| Compound | Space group | Case | Theory | Remark | Result |
|---|---|---|---|---|---|
| polar orthorhombic HfO₂ | Pca2₁ | V_O-F_O complex, in its lowest form at each charge | HSE06 | the supercell may bias an open shell's anisotropy; not checked against measurements | thermodynamic transition level ε(0/-1) relative to the valence band maximum at a hydrostatic volumetric strain of -1.5% 5.327 eV; thermodynamic transition level ε(0/-1) relative to the valence band maximum at a hydrostatic volumetric strain of +1.5% 5.251 eV; ε(0/-1) − E_VBM at -2% biaxial (001) strain 5.277 eV; ε(0/-1) − E_VBM at +2% biaxial (001) strain 5.261 eV; ε(0/-1) − E_VBM under [100] uniaxial stress at -1% strain 5.274 eV; ε(0/-1) − E_VBM under [100] uniaxial stress at +1% strain 5.299 eV |
| diamond cubic Si | Fd-3m | Ag_Si defect, in its lowest form at each charge | HSE06 | the spin is unsure; a charge isn't stable at this strain | thermodynamic transition level ε(-1/-2) relative to the valence band maximum at a hydrostatic volumetric strain of -1.5% 1.146 eV; (-1/-2) transition level above the valence band maximum under -2% biaxial (001) in-plane strain, for the lowest-energy orientation 1.137 eV; (-1/-2) transition level above the valence band maximum under +2% biaxial (001) in-plane strain, for the lowest-energy orientation 1.093 eV; (-1/-2) charge transition level above the VBM at +1% strain under uniaxial stress along [110], most favorable defect orientation 1.128 eV |
| wurtzite AlN | P6₃mc | Ni_Al defect, in its lowest form at each charge | HSE06 | not checked against measurements | thermodynamic transition level ε(0/-1) relative to the valence band maximum at a hydrostatic volumetric strain of -1.5% 2.277 eV; thermodynamic transition level ε(0/-1) relative to the valence band maximum at a hydrostatic volumetric strain of +1.5% 2.180 eV; ε(0/-1) − E_VBM at -2% biaxial (001) strain 2.543 eV; ε(0/-1) − E_VBM at +2% biaxial (001) strain 1.894 eV; (0/-1) charge transition level above the VBM at -1% strain under uniaxial stress along [100], most favorable defect orientation 2.277 eV; (0/-1) charge transition level above the VBM at +1% strain under uniaxial stress along [100], most favorable defect orientation 2.153 eV |
| beta-Ga2O3 | C2/m | C on O's site next to C on O's site, in its lowest form at each charge | HSE06 | the supercell may bias an open shell's anisotropy; its two charges lie on unlike sites or axes; not checked against measurements | thermodynamic transition level ε(+1/-1) relative to the valence band maximum at a hydrostatic volumetric strain of -1.5% 2.931 eV; thermodynamic transition level ε(+1/-1) relative to the valence band maximum at a hydrostatic volumetric strain of +1.5% 2.910 eV; ε(+1/-1) − E_VBM at -2% biaxial (001) strain 3.118 eV; ε(+1/-1) − E_VBM under [100] uniaxial stress at -1% strain 2.989 eV; ε(+1/-1) − E_VBM under [100] uniaxial stress at +1% strain 2.850 eV |
| 4H-SiC | - | V_C-P_Si complex, in its lowest form at each charge | HSE06 | its two charges lie on unlike sites or axes; not checked against measurements | thermodynamic transition level ε(+1/0) relative to the valence band maximum at a hydrostatic volumetric strain of -1.5% 2.150 eV; thermodynamic transition level ε(+1/0) relative to the valence band maximum at a hydrostatic volumetric strain of +1.5% 2.155 eV; ε(+1/0) − E_VBM at -2% biaxial (001) strain 2.133 eV; (+1/0) charge transition level above the VBM at -1% strain under uniaxial stress along [100], most favorable defect orientation 1.997 eV; (+1/0) charge transition level above the VBM at +1% strain under uniaxial stress along [100], most favorable defect orientation 2.043 eV |
| hafnium zirconium oxide HfZrO₄ | Pc | Si_Hf-F_O complex, an ordered alloy, in its lowest form at each charge | HSE06 | its two charges lie on unlike sites or axes; not checked against measurements | thermodynamic transition level ε(+1/-1) relative to the valence band maximum at a hydrostatic volumetric strain of -1.5% 5.064 eV; thermodynamic transition level ε(+1/-1) relative to the valence band maximum at a hydrostatic volumetric strain of +1.5% 5.016 eV; ε(+1/-1) − E_VBM at -2% biaxial (001) strain 5.158 eV; ε(+1/-1) − E_VBM at +2% biaxial (001) strain 4.908 eV; ε(+1/-1) − E_VBM under [100] uniaxial stress at -1% strain 5.026 eV; ε(+1/-1) − E_VBM under [100] uniaxial stress at +1% strain 5.044 eV |
| bixbyite Y₂O₃ | - | Si_Y defect, in its lowest form at each charge | HSE06 | the supercell may bias an open shell's anisotropy; not checked against measurements | thermodynamic transition level ε(+2/+1) relative to the valence band maximum at a hydrostatic volumetric strain of -1.5% 0.645 eV; thermodynamic transition level ε(+2/+1) relative to the valence band maximum at a hydrostatic volumetric strain of +1.5% 0.719 eV; (+2/+1) transition level above the valence band maximum under -2% biaxial (001) in-plane strain, for the lowest-energy orientation 0.647 eV; (+2/+1) transition level above the valence band maximum under +2% biaxial (001) in-plane strain, for the lowest-energy orientation 0.678 eV; (+2/+1) charge transition level above the VBM at -1% strain under uniaxial stress along [110], most favorable defect orientation 0.697 eV; (+2/+1) charge transition level above the VBM at +1% strain under uniaxial stress along [110], most favorable defect orientation 0.663 eV |
| α-quartz SiO2 | P3221 | C on Si's site, in its lowest form at each charge | HSE06 | the supercell may bias an open shell's anisotropy; not checked against measurements | thermodynamic transition level ε(+1/0) relative to the valence band maximum at a hydrostatic volumetric strain of -1.5% 0.903 eV; thermodynamic transition level ε(+1/0) relative to the valence band maximum at a hydrostatic volumetric strain of +1.5% 1.020 eV; ε(+1/0) − E_VBM at -2% biaxial (001) strain 0.850 eV; ε(+1/0) − E_VBM at +2% biaxial (001) strain 1.075 eV; (+1/0) charge transition level above the VBM at -1% strain under uniaxial stress along [100], most favorable defect orientation 0.968 eV; (+1/0) charge transition level above the VBM at +1% strain under uniaxial stress along [100], most favorable defect orientation 0.982 eV |
| zinc-blende GaAs | F-43m | As on Ga's site, in its lowest form at each charge | HSE06 | - | thermodynamic transition level ε(+2/+1) relative to the valence band maximum at a hydrostatic volumetric strain of -1.5% 0.479 eV; thermodynamic transition level ε(+2/+1) relative to the valence band maximum at a hydrostatic volumetric strain of +1.5% 0.457 eV; ε(+2/+1) − E_VBM at -2% biaxial (001) strain 0.397 eV; ε(+2/+1) − E_VBM at +2% biaxial (001) strain 0.309 eV; ε(+2/+1) − E_VBM under [110] uniaxial stress at -1% strain 0.409 eV; ε(+2/+1) − E_VBM under [110] uniaxial stress at +1% strain 0.425 eV |
| InGaZnO4 | P2/m | Zn on Ga's site next to a vacancy of O, with its cations ordered, in its lowest form at each charge | HSE06 | not checked against measurements | thermodynamic transition level ε(+1/-1) relative to the valence band maximum at a hydrostatic volumetric strain of -1.5% 2.897 eV; ε(+1/-1) − E_VBM at -2% biaxial (001) strain 2.816 eV; ε(+1/-1) − E_VBM under [100] uniaxial stress at -1% strain 2.924 eV; ε(+1/-1) − E_VBM under [100] uniaxial stress at +1% strain 2.993 eV |
| diamond (C) | - | Ga_C defect, in its lowest form at each charge | HSE06 | - | thermodynamic transition level ε(+1/0) relative to the valence band maximum at a hydrostatic volumetric strain of -1.5% 0.073 eV; thermodynamic transition level ε(+1/0) relative to the valence band maximum at a hydrostatic volumetric strain of +1.5% 0.072 eV; (+1/0) transition level above the valence band maximum under -2% biaxial (001) in-plane strain, for the lowest-energy orientation 0.008 eV; (+1/0) charge transition level above the VBM at -1% strain under uniaxial stress along [110], most favorable defect orientation 0.009 eV; (+1/0) charge transition level above the VBM at +1% strain under uniaxial stress along [110], most favorable defect orientation 0.036 eV |
| wurtzite GaN | - | Nᵢ defect, in its lowest form at each charge | HSE06 | not checked against measurements | thermodynamic transition level ε(0/-1) relative to the valence band maximum at a hydrostatic volumetric strain of -1.5% 2.606 eV; thermodynamic transition level ε(0/-1) relative to the valence band maximum at a hydrostatic volumetric strain of +1.5% 2.588 eV; ε(0/-1) − E_VBM at -2% biaxial (001) strain 2.560 eV; ε(0/-1) − E_VBM at +2% biaxial (001) strain 2.483 eV; (0/-1) charge transition level above the VBM at -1% strain under uniaxial stress along [100], most favorable defect orientation 2.542 eV; (0/-1) charge transition level above the VBM at +1% strain under uniaxial stress along [100], most favorable defect orientation 2.565 eV |
| sapphire (Al₂O₃) | - | Nᵢ defect, in its lowest form at each charge | HSE06 | the same atoms are lower as another defect; a doubtful state; not checked against measurements | thermodynamic transition level ε(-1/-3) relative to the valence band maximum at a hydrostatic volumetric strain of -1.5% 5.990 eV; thermodynamic transition level ε(-1/-3) relative to the valence band maximum at a hydrostatic volumetric strain of +1.5% 5.783 eV; ε(-1/-3) − E_VBM at -2% biaxial (001) strain 6.092 eV; ε(-1/-3) − E_VBM at +2% biaxial (001) strain 5.474 eV; (-1/-3) charge transition level above the VBM at -1% strain under uniaxial stress along [100], most favorable defect orientation 5.925 eV; (-1/-3) charge transition level above the VBM at +1% strain under uniaxial stress along [100], most favorable defect orientation 5.825 eV |
| magnesium oxide MgO | Fm-3m | Ge_Mg defect, in its lowest form at each charge | HSE06 | not checked against measurements | thermodynamic transition level ε(+2/0) relative to the valence band maximum at a hydrostatic volumetric strain of -1.5% 4.167 eV; thermodynamic transition level ε(+2/0) relative to the valence band maximum at a hydrostatic volumetric strain of +1.5% 4.038 eV; ε(+2/0) − E_VBM at -2% biaxial (001) strain 4.186 eV; ε(+2/0) − E_VBM at +2% biaxial (001) strain 3.975 eV; ε(+2/0) − E_VBM under [110] uniaxial stress at -1% strain 4.097 eV; ε(+2/0) − E_VBM under [110] uniaxial stress at +1% strain 4.028 eV |
| beta-Si₃N₄ | P6₃/m | C_Si defect, in its lowest form at each charge | HSE06 | not checked against measurements | thermodynamic transition level ε(0/-2) relative to the valence band maximum at a hydrostatic volumetric strain of -1.5% 4.386 eV; thermodynamic transition level ε(0/-2) relative to the valence band maximum at a hydrostatic volumetric strain of +1.5% 4.157 eV; ε(0/-2) − E_VBM at -2% biaxial (001) strain 4.425 eV; ε(0/-2) − E_VBM at +2% biaxial (001) strain 4.090 eV; (0/-2) charge transition level above the VBM at -1% strain under uniaxial stress along [100], most favorable defect orientation 4.280 eV; (0/-2) charge transition level above the VBM at +1% strain under uniaxial stress along [100], most favorable defect orientation 4.238 eV |
| sinoite (Si₂N₂O) | - | O_N defect, in its lowest form at each charge | HSE06 | not checked against measurements | thermodynamic transition level ε(+1/-1) relative to the valence band maximum at a hydrostatic volumetric strain of -1.5% 4.571 eV; thermodynamic transition level ε(+1/-1) relative to the valence band maximum at a hydrostatic volumetric strain of +1.5% 4.489 eV; ε(+1/-1) − E_VBM at -2% biaxial (001) strain 4.752 eV; ε(+1/-1) − E_VBM at +2% biaxial (001) strain 4.344 eV; ε(+1/-1) − E_VBM under [100] uniaxial stress at -1% strain 4.563 eV; ε(+1/-1) − E_VBM under [100] uniaxial stress at +1% strain 4.488 eV |